DFT results

When Ti2SrBaO6 (P4mm) is calculated with PBEsol+U, the theoretical widest gap near the Fermi level is 2.065 eV and the theoretical gap between filled and empty levels is 2.065 eV. In experiments on Ba0.5Sr0.5TiO3 (alloy, Pm-3m), the optical gap is 3.96 eV (film).
When Sb_Pb in galena (PbS) (Fm-3m) (1 out of 16) is calculated with PBE, the lattice constant a is 6.016 Å, the mean distance from the doped site to its 6 nearest neighbours is 2.915 Å and the change in volume per atom is 0.079 %.
We ran PBE on the TaP (110) surface (I41md) (3.5-Å-thick slab) and found that its work function is 4.24 eV.
We ran PET-MAD-S 1.6+D3(BJ) (machine-learned potential) on Ga4Se3S3 (P1) and found that its volume is 22.8 Å³/atom.
We ran PBE0@PBE on the CdCaF4 (101) surface (P4/mmm) (12.7-Å-thick slab) and found that its electron affinity is 3.10 eV.
We ran PBE on GaAl4InN6 (Pm) (remark: doubtful) and found that its hole mass (harmonic mean over directions) is 0.718 m_e.
When the K2ClI (11-20) surface (R-3m) (6.8-Å-thick slab) is calculated with LDA, the ionization energy is 5.49 eV.
We ran r²SCAN+rVV10 on B_C in a sheet of C (5.56% B substitution) and found that its work function is 5.40 eV.
We ran r2SCAN on the NiCoGeSi (110) surface (Pmm2) (4.4-Å-thick slab) and found that its work function is 4.88 eV.
We ran PBE on the NbTaCN (100) surface (Imm2) (7.5-Å-thick slab) and found that its density of states within about 0.2 eV of the Fermi level is 0.677 states/eV per atom.
When V_O× (5-fold site) in Al2YLaO6 (R32) (40-atom supercell) is calculated with PBEsol, the theoretical widest gap near the Fermi level is 2.233 eV and the theoretical gap between filled and empty levels is 1.725 eV.
When the NiCo2Si6 (11-20) surface (P-3m1) (7.5-Å-thick slab) is calculated with r2SCAN, the surface energy is 1.83 J/m2.